Computed values

LuTaO₄ (lutetium tantalate) (Cmmm, no. 65) by GW (G0W0 from PBE) (remark: doubtful: the result may have an error that comes from the set-up or the analysis) → theoretical smallest direct gap 2.998 eV